Simulation summary

## acid–base equilibrium [Al(C2H4NO2)(H2O)4]²⁺ ⇌ H⁺ + [Al(C2H4NO2)(OH)(H2O)3]⁺ in aqueous medium, ligand, in any protonation state: glycinate
DLPNO-CCSD(T)/CBS//B3LYP-D4 plus ωB97M-V/SMD solvation with no outer waters and a literature proton hydration energy results
remark: the same calculation in ωB97M-V/SMD missed its lab check; the method's mean absolute error on like measurements is 4.4 log units
pKa value at 25 °C: 0.7